Calculated properties

N adatom layer on the (111) face of molybdenum, surface cell area 1.2 nm² by r2SCAN+rVV10//rev-vdW-DF2 (remark: the surface itself rearranges) → adlayer formation energy per adsorbate at 8.3/nm², with gas-phase N2 as the reference state -1.60 eV, adlayer formation energy per adsorbate at 11.6/nm², with gas-phase N2 as the reference state -1.42 eV, adlayer formation energy per adsorbate at 14.1/nm², with gas-phase N2 as the reference state -1.29 eV, adlayer formation energy per adsorbate at 17.5/nm², with gas-phase N2 as the reference state -1.02 eV, adlayer formation energy per adsorbate at 19.1/nm², with gas-phase N2 as the reference state -0.92 eV, adlayer formation energy per adsorbate at 20.0/nm², with gas-phase N2 as the reference state -0.88 eV